DFT results

r2SCAN on r2SCAN+rVV10 geometries gives a surface Si atom (bonded to 3 N, and to C of the adsorbate; 0.2 Å below the adsorbate-free surface's top heavy atom) beside reacted SiMe2(NMe2)2 (split into C6H17N2Si (on N and Si) and H (on N)) on bare β-Si3N4(0001) (coverage 0.67 per nm²) (remark: the surface is metastable, as it has a lower form; other products may be lower) a Q_Bader of Si (ground state) of 2.96 e and a net Bader charge of the core-ionized silicon atom, core-hole charge included of 2.59 e.